Simulation summary

crystal, functional, remark, shortest bond from adsorbate Ta to surface Si [Å], shortest bond from adsorbate Ta to surface Ta [Å], shortest bond from adsorbate C to surface Ta [Å], shortest bond from adsorbate H to surface Ta [Å], shortest bond from adsorbate Cl to surface Ta [Å], longest Ta-C bond length within the adsorbate [Å]
Ta(CH₃)₂Cl on the Si-terminated (101̄2) surface of TaSi₂, rev-vdW-DF2, the surface itself rearranges, 2.60, 2.95, 2.58, 2.25, 2.59, 2.24